We ran PBEsol on wz-Al0.83Sc0.17N with a cation-site Ga concentration of 50% (single-domain, fully relaxed Ga24Al16Sc8N48 supercell, one special quasi-random structure) (remark: not checked against measurements) and found that its stress-form piezoelectric constant (e33) is 1.42 C m⁻², its stress-form piezoelectric constant (e31) is -0.57 C m⁻², its stress-form piezoelectric constant (e15) is -0.31 C m⁻² and its effective thin-film piezoelectric coefficient e31,f is -1.13 C m⁻².
When a complex of oxygen substituting for nitrogen and arsenic substituting for nitrogen in wurtzite GaN (space group P6_3mc, #186) (in the q = +1 charge state) is calculated with r²SCAN, the Bader charge of one N atom 3.9 Å from the defect center is -1.62 e, the average net Bader charge of 2 nitrogen atoms at a distance of 4.1 Å from the defect centre is -1.61 e and the average net Bader charge of 2 nitrogen atoms at a distance of 4.5 Å from the defect centre is -1.61 e.
When the gas-phase dissociative electron attachment e⁻ + RhCp(chd) → Rh(chd)⁻ + Cp (chd: 1,3-cyclohexadiene) is calculated with r2SCAN-D4//ωB97X-D3(BJ) (remark: not checked against measurements), the 0 K thermochemical threshold energy is 3.90 eV.
When an O atom (neighbours Ga at 1.86 Å (which has 4 O), Zn at 1.97 Å (4 O), Zn at 2.01 Å (4 O), Zn at 2.34 Å (4 O); 1.54 Å from the defect) at an O vacancy (charge +2; the missing O was bonded to 2 Ga and 2 Zn; nearest metals Zn at 1.6 Å, Zn at 2.1 Å, Ga at 2.4 Å, Ga at 2.9 Å and Zn at 3.1 Å) in gallium zinc oxide (amorphous, 1 Ga per 2 Zn) is calculated with r2SCAN ΔSCF (remark: not checked against measurements; a learned potential made the glass; includes a lasting rearrangement of the glass; without the cell's charged background, about 0.2 eV higher per unit of positive charge), the ΔBE(O 1s) relative to the O mean in the defect-free film is 0.63 eV.
We ran harmonic transition-state theory on r2SCAN+rVV10//rev-vdW-DF2 on CH3OH* → CH3O* + H* on Rh(111) precovered with 6.0 Cl/nm² (lateral cell area: 1.01 nm²) (remark: the same calculation in rev-vdW-DF2 missed its lab check on clean surfaces' barriers; the slab's lower magnetic state isn't used) and found that its log10 of the forward rate constant in s⁻¹ at 200 °C is 2.8, its log10 of the forward rate constant in s⁻¹ at 300 °C is 4.6, its log10 of the forward rate constant in s⁻¹ at 400 °C is 5.9, its log10 of the backward rate constant in site⁻¹ s⁻¹ at 300 °C and unit coverages is 8.0 and its log10(sr) at 300 °C, with sr the reactive sticking coefficient without blocking by the layer is -4.3.
When an unsupported (110) nanosheet comprising 6 cationic layers of t-HfO2 (P42/nmc) (orientation given for a 3.6 × 3.6 × 5.2 Å bulk cell, each surface carrying 2 adsorbed H2O per 26 Å²) is calculated with r2SCAN on r2SCAN+rVV10 geometries (remark: the same calculation in r2SCAN+rVV10 missed its lab check; it may have no barrier to the lower form; only metastable), the surface energy σ (mean of both faces, relative to the crystal and free H2O at 0 K) is -0.3 J m⁻².
We ran rev-vdW-DF2 on Mo((CH3)3CN)2(CH3NCH2)(N(CH3)2) adsorbed on Mo(110) precovered with 14.3 Si per nm² (lateral cell area: 1.75 nm²) (remark: the surface itself rearranges; an adsorbed state may be short-lived) and found that its q_Bader(ads) is -2.25 e, its work function change upon adsorption, ΔΦ is -1.23 eV and its top harmonic vibrational frequency of the adsorbed species is 3100 cm-1.
When the reaction Mo(PhEt)2 → C16H19Mo* + H* (by C-H scission; Mo(PhEt)2 = bis(ethylbenzene)molybdenum) on clean (110) surface of tungsten (slab cell with a surface area of 1.13 nm²) is calculated with rev-vdW-DF2//r2SCAN+rVV10 (remark: not checked against measurements; a structure isn't fully relaxed), the ΔE_rxn (separated reactants → adsorbed products) is -4.14 eV.
We ran r2SCAN+rVV10 on the band of the bend of NH bonded to Hf and Si (one mode per cell) at the reacting site after the step N-H* + Hf(NEtMe)4 → N-Hf(NEtMe)3* + HNEtMe on α-cristobalite SiO2(101) surface with 4.9 NH2/nm² (A_cell = 1.6 nm²) (remark: such values missed their lab check in r2SCAN+rVV10; one of several forms of this termination; the product may have lower forms) and found that its harmonic wavenumber is 1053 cm-1.
We ran PBEsol on HSE06 geometries on a nitrogen–aluminum divacancy in wurtzite AlN (charge -1, spin 1/2, about Cs symmetry, nucleus: Al with 4 N at 1.85 to 1.91 Å, 3.03 Å from the atom with the most spin, mean of 2 alike) and found that its e²qQ/h of ²⁷Al is -3.31 MHz and its N↑ − N↓ in the atom's Voronoi cell is 0.005 electrons.
When O_i in amorphous InGaZnO4 (site forming a peroxide in charge state 0, one O bonded to Ga (1.91 Å) and In (2.63 Å), the other to two In (2.17 and 2.24 Å), Fermi level at the CBM, relative to ½O2) is calculated with HISS (remark: a learned potential made the glass; not checked against measurements, and a related check on crystals missed; one site in one model), the defect formation energy E^f[X^q] for q = 0 is 0.84 eV.
We ran B2GP-PLYP-D3(BJ)//ωB97X-D3(BJ) on dissociative ionization of gas-phase CFClBrI by electron impact to give CFBrI⁺ + Cl + 2e⁻ (remark: this method's mean absolute error is over its lab check's limit) and found that its 0 K thermochemical threshold energy is 10.84 eV.